{"compound": "Nb2CSe2", "space_group": "R-3m, rhombohedral", "system": "initially C2/m", "method": "vdW-DF3-opt2", "E_form [eV atom⁻¹]": -0.85}
{"compound": "Mg5BeSSe5", "space_group": "R3, rhombohedral", "method": "HSE06 hybrid DFT", "C13 [GPa]": 36.95, "C33 [GPa]": 84.17, "C44 [GPa]": 19.33, "polycrystalline Poisson's ratio ν (Hill average)": 0.330, "polycrystalline P-wave velocity [km s⁻¹]": 5.057, "polycrystalline transverse sound velocity [km s⁻¹]": 2.550}
{"compound": "Zr2CoSi2", "space_group": "C2/m", "system": "-1.5% uniaxial strain along [001]", "method": "SevenNet-0 (machine-learned potential)", "strain energy [meV per atom]": 1.633, "axial stress under uniaxial loading (tensile positive) [GPa]": -2.191}
{"compound": "ZnAl2SnO6", "space_group": "R3, rhombohedral", "method": "MACE-MPA-0 (machine-learned potential)", "E_form [eV atom⁻¹]": -2.37}
{"compound": "SrCuMnGe2", "space_group": "C2, monoclinic", "method": "DFT-LDA", "remark": "not the ground state", "electronic DOS in a window of about ±0.4 eV centered on the Fermi energy [states/eV per atom]": 0.600, "spin polarization P close to the Fermi level [%]": -13.07, "maximum spin magnetic moment on a single atom [μB]": 2.834}
{"compound": "silver gallium selenide", "space_group": "P-4m2, tetragonal", "method": "vdW-DF3-opt2", "B0 [GPa]": 55, "expt.": "AgGaSe2 (chalcopyrite, I-42d): bulk modulus 65 GPa"}
{"compound": "HgZn5S5Se", "space_group": "P3m1, trigonal", "system": "uniaxially strained by -2.4% along [0001]", "method": "DFT-LDA", "atomic volume [Å³/atom]": 19.9}
{"compound": "ordered Si0.25Ge0.75", "space_group": "P-4m2, tetragonal", "method": "HSE06 hybrid DFT", "computed smallest direct gap [eV]": 1.256}
{"compound": "V3Mo4", "space_group": "R-3, rhombohedral", "method": "PET-OMAD-S (machine-learned potential)", "B0 [GPa]": 223}
{"compound": "Mn2SnGe", "space_group": "I4mm", "system": "+3% biaxial strain in the (001) plane", "method": "HISS", "computed band gap [eV]": 0.00}
{"compound": "BeZn2Se2Te", "space_group": "P3m1, trigonal", "method": "r2SCAN meta-GGA", "atomic volume [Å³/atom]": 22.7}
{"compound": "MnFe2PdNi2", "space_group": "Pmmm, orthorhombic", "method": "GGA-PBEsol", "a [Å]": 2.567, "length of lattice vector b [Å]": 3.554, "lattice constant c [Å]": 7.653, "ρ_calc [g/cm^3]": 9.284, "mean nearest-neighbour (NN) spacing [Å]": 2.469, "shortest Pd–neighbor distance in the first coordination shell [Å]": 2.567}
{"compound": "HfSeI2", "space_group": "R3m, rhombohedral", "method": "HSE06 hybrid DFT", "remark": "doubtful: the cell is unstable against strain in DFT", "C11 [GPa]": 27.08, "C12 [GPa]": 35.97, "C13 [GPa]": 3.52, "C33 [GPa]": 5.13, "C44 [GPa]": 4.91}
{"compound": "ordered In0.875Ga0.125Sb", "space_group": "P-4m2, tetragonal", "system": "uniaxially strained by -0.8% along [110]", "method": "r2SCAN meta-GGA", "mean lateral strain ε_lat [%]": 0.300}
{"compound": "LaTa2Sn2", "space_group": "I4/mmm", "system": "on the lattice of LaTa2Ge2", "method": "r2SCAN meta-GGA", "electronic DOS in a window of about ±0.2 eV centered on the Fermi energy [states/eV per atom]": 0.297}
{"compound": "UTcC2", "space_group": "Pnma", "system": "+4.5% shear strain between [001] and [100]", "method": "HSE06 hybrid DFT", "computed band gap [eV]": 0.00}